DFT results

Si$_{0.5}$Ge$_{0.5}$(100) passivated with OH on the Si end and H on the Ge end of every dimer, switching sides from one dimer to the next in the row, N atom (in C8H26N4Sn; bonded to 2 C and Sn; accepting an H bond from O) of reacted Sn(NMe2)4 (turned into C8H26N4Sn (with H2 from the slab, on Ge)), adsorbate coverage of 0.82 per nm² / r²SCAN on r²SCAN+rVV10 geometries (remark: one random arrangement of the alloy; other products may be lower) / Bader effective charge of nitrogen in the ground state: -1.26 e / Bader charge of N with the core hole (hole charge included): -1.19 e / increase in the adsorbate's Bader electron population with the core hole (an overestimate of the charge transfer): 0.31
h-boron nitride, substitutional magnesium impurity at the boron site neighboring a substitutional silicon impurity at the boron site, at the experimental lattice parameters, charge state 0 / r2SCAN meta-GGA / Bader partial charge q on one nitrogen atom lying 1.1 Å from the defect center: -2.23 e / Bader partial charge q on one nitrogen atom lying 2.0 Å from the defect center: -2.26 e / Bader partial charge q on one nitrogen atom lying 2.1 Å from the defect center: -2.20 e / Bader partial charge q on one boron atom lying 2.2 Å from the defect center: 2.22 e / Bader partial charge q on one boron atom lying 2.3 Å from the defect center: 2.22 e / Bader partial charge q on one nitrogen atom lying 2.7 Å from the defect center: -2.26 e